Compound; Symmetry; Case; Method; Remark; Result
ordered Sn0.5Ge0.5; P3m1; -; PBE; -; density of states within about 0.4 eV of the Fermi level 0.149 states/eV per atom
CuNi; P4/nmm; neutral Cu-on-Ni antisite defect, supercell of 32 atoms; WC; doubtful; "density of states within about 0.4 eV of the Fermi level 0.908 states/eV per atom; spin polarisation near the Fermi level -38.05 %; net spin moment of the cell 5.33 μB"
Ag3Al6Co; P3m1; Ge replacing Al (next to 1 Co), 1-in-18 replacement; optB88-vdW; -; density of states within about 0.4 eV of the Fermi level 0.284 states/eV per atom
C3Si2Ta; P3m1; Nb replacing Ta (site 2 of 2), 1-in-8 replacement; r2SCAN+rVV10; -; density of states within about 0.4 eV of the Fermi level 0.192 states/eV per atom
ZrTiGe2Si2; F222; -; r2SCAN; -; "density of states within about 0.4 eV of the Fermi level 0.332 states/eV per atom; energy of mixing from TiGeSi and ZrGeSi in the F222 structure 29.96 meV/atom"
CGeTi2 MAX phase; P63/mmc; Si replacing C, Si doping level: 12.5%; PBEsol; -; density of states within about 0.4 eV of the Fermi level 0.409 states/eV per atom
MoSi2Ti; Pmm2; -; PBEsol; -; density of states within about 0.4 eV of the Fermi level 0.458 states/eV per atom
Co3GaTi2; P63/mmc; -; LDA; -; density of states within about 0.4 eV of the Fermi level 1.274 states/eV per atom
AsNbPTa; Imm2; Si replacing As, 1-in-9 replacement; r2SCAN; -; density of states within about 0.4 eV of the Fermi level 0.224 states/eV per atom
As2BeGe; P3m1; neutral Be vacancy, supercell of 36 atoms; PBEsol; -; density of states within about 0.4 eV of the Fermi level 0.138 states/eV per atom
LaPt5; P6/mmm; neutral interstitial B, supercell of 36 atoms; PBEsol; -; density of states within about 0.4 eV of the Fermi level 0.655 states/eV per atom
CrWMo2As4I4; -; sheet; optB88-vdW; -; "density of states within about 0.4 eV of the Fermi level 0.498 states/eV per atom; spin polarisation near the Fermi level 8.91 %; largest spin moment on one atom 1.103 μB"
MoNbSe8W2; Pmm2; neutral W vacancy (site 1 of 2), supercell of 24 atoms; PBEsol; -; density of states within about 0.4 eV of the Fermi level 0.606 states/eV per atom
cubic O3Re; -; -; MS2; -; density of states within about 0.4 eV of the Fermi level 0.219 states/eV per atom
MoN2Nb; Pmm2; W replacing Nb, 1-in-8 replacement; r2SCAN+SOC; -; density of states within about 0.4 eV of the Fermi level 0.404 states/eV per atom
C2Ge3Si4Sn; Cm; -; LDA; -; density of states within about 0.4 eV of the Fermi level 0.061 states/eV per atom
AlBNSb; R3m; neutral Sb vacancy, supercell of 28 atoms; r2SCAN+rVV10; -; density of states within about 0.4 eV of the Fermi level 0.103 states/eV per atom
Hf3Zr2C5; R-3m; -; r2SCAN; -; density of states within about 0.4 eV of the Fermi level 0.133 states/eV per atom
Al3Ti; C2/m; -; LDA; -; density of states within about 0.4 eV of the Fermi level 0.594 states/eV per atom
Au; Im-3m; -; PBEsol; -; density of states within about 0.4 eV of the Fermi level 0.281 states/eV per atom
Ti2CN; R-3m; O substituting for N, 25% O; WC; -; density of states within about 0.4 eV of the Fermi level 0.332 states/eV per atom
ordered Hf0.5Zr0.5Mo2; F-43m; Cr replacing Mo, Cr doping level: 25%; PBEsol+SOC; -; density of states within about 0.4 eV of the Fermi level 0.705 states/eV per atom
SnO; Pmmn; Ga substituting for Sn, under -1.6% of biaxial strain in the (100) plane, 6.25% Ga; PBE+D2; -; density of states within about 0.4 eV of the Fermi level 0.098 states/eV per atom
SrPd2Ge2; I4/mmm; As substituting for Ge, 1 in 10; PBEsol; -; density of states within about 0.4 eV of the Fermi level 0.534 states/eV per atom